a mean-field microkinetic model on rev-vdW-DF2 (worse than guessing on published processes) predicts that thermal ALD of Cu on Cu(111) from Cu(hfac)2, then O3, then H2 (doses: 10 Pa for 2 s then 100 Pa for 10 s then 100 Pa for 10 s, with 5 s purges, hfac: hexafluoroacetylacetonate) (remark: this model missed its lab check; the precursor already loosens a ligand as it lands; the model has no sink for the precursor's carbon, so any that stays limits growth; saturation is unsure, as dense layers rebuild the surface; no growth of Cu, with solid C favoured; that may be false, as this functional puts deposition too far uphill) has a net Cu gain per ALD cycle at a substrate temperature of 100 °C of 0.00 atoms/nm².